r²SCAN run on orthorhombic MnNiAs in Pnma, (101) facet finished: work function φ = 4.08 eV
r²SCAN run on orthorhombic ZrBi in Cmcm, (010) facet finished: work function φ = 4.34 eV
r²SCAN run on cubic Fe3PdN in Pm-3m, (310) facet finished: work function φ = 4.11 eV
r²SCAN run on rhombohedral Cu4Al3 in R-3, (10-10) facet finished: work function φ = 4.65 eV
r²SCAN run on rhombohedral Ba7Ru4O15Br2 in R-3m, (0001) facet finished: work function φ = 3.87 eV
r²SCAN run on HfIrGe in Pnma, (100) surface finished: work function φ = 3.21 eV
r²SCAN run on orthorhombic Ti2Si3 in Pmmn, (112) facet finished: work function φ = 4.48 eV
r²SCAN run on orthorhombic Y2MgGe2 in Cmmm, (130) facet finished: work function φ = 3.90 eV
GGA-PBEsol run on orthorhombic Lu3Pd2Ga9 in Immm, (012) facet finished: work function φ = 4.06 eV
r²SCAN run on tetragonal VNi2Ir in P4/mmm, (221) facet finished: work function φ = 4.88 eV
r²SCAN run on orthorhombic Fe2Pt3Al in Cmmm, (131) facet finished: work function φ = 4.87 eV
r²SCAN run on Sc2Ir3Al in P-3m1, (10-13) surface finished: work function φ = 4.05 eV
r²SCAN run on GdPtSn in P-62m, (30-32) surface finished: work function φ = 3.74 eV
r²SCAN run on monoclinic Sc4Te4Se in C2/m, (31-2) facet finished: work function φ = 3.79 eV
RPBE run on trigonal Pd7Ag2 in P-31m, (0001) facet finished: work function φ = 5.10 eV
r²SCAN run on tetragonal MgCu2Ge2 in I4/mmm, (114) facet finished: work function φ = 4.52 eV